PBEsol gives 1T-palladium ditelluride (+1% strain applied along the [11-20] axis) an electronic density of states near the Fermi level (within about 0.2 eV) of 0.487 states/eV per atom, an average electron speed at the Fermi level of 6.602 10⁵ m/s, a strain energy of 0.614 meV atom⁻¹ and an axial stress under uniaxial loading (tensile positive) of 0.827 GPa.
r²SCAN predicts that ordered Cs0.5Rb0.5NaSe0.5Te0.5 [P4mm, #99] has an ω_max(Γ) of the simulation cell of 201.4 1/cm and an alloy formation enthalpy from the P4mm parent compounds Rb2Na2SeTe and Cs2Na2SeTe of 0.944 meV atom⁻¹.